Simulation summary

monoclinic O4 Sr1 W1 (P2/c, no. 13) | DD-RSH-CAM | calculated direct band gap: 6.248 eV
orthorhombic Cs1 N1 O3 (Pmmn, no. 59), +1% biaxial strain in the (100) plane | r²SCAN | calculated direct band gap: 3.723 eV